MnP$_2$Si [I$\bar{4}$2d, No. 122] / HSE06 / calculated band gap 2.2 eV
Cu2ZnO4 [Fd-3m] / r²SCAN+rVV10 / calculated band gap 0.3 eV
Ba$_2$SbTe [P2$_1$/c, No. 14] / HSE06 / calculated band gap 1.1 eV
KAu2BiP2 [C2/c] / HSE06 / calculated band gap 0.6 eV